According to DFT (PBEsol), ordered Zn<sub>0.25</sub>Cd<sub>0.75</sub>Te [No. 221] (remark: doubtful: the cell and its end members may not have kept one structure) has an energy of mixing from CdTe and ZnTe in the Fm-3m structure of 22.30 meV/atom.
At the PBE+D3(BJ) level, ordered Zn<sub>0.75</sub>Cd<sub>0.25</sub>Te [No. 221] (remark: doubtful: it includes the strain energy of another functional's geometry) shows an energy of mixing from CdTe and ZnTe in the Fm-3m structure of 28.53 meV/atom.